Simulation summary

[scalar-relativistic r2SCAN] isolated neutral Re–Ir diatomic system, spin treatment: unrestricted, state: lowest found: ⟨S²⟩ value at R = 0.45 Å = 2.01, ⟨S²⟩ value at R = 0.5 Å = 2.00, ⟨S²⟩ value at R = 0.6 Å = 2.01, ⟨S²⟩ value at R = 0.7 Å = 12, ⟨S²⟩ value at R = 0.8 Å = 12, ⟨S²⟩ value at R = 0.9 Å = 6.10